DFT results

Task: estimate the r²SCAN+U result for Fe13O20 in P21/c, #14 (element: O).
Answer: energy of a vacancy of O in a face 2.12 eV

Task: estimate the r²SCAN+rVV10 result for In7AgBa2 in P-4m2, #115.
Answer: calculated band gap 0.00 eV

Task: estimate the DFT (r2SCAN) result for Ti36GaO18 in P3m1, #156.
Answer: volume 12.2 Å³ per atom

Q: What does DFT (r2SCAN) give for Al15MgCu5Li12Se7S25 in P1, #1?
A: The density is 2.78 g/cm³, the energy above competing phases is 30 meV/atom and the cohesive energy is 4.11 eV/atom.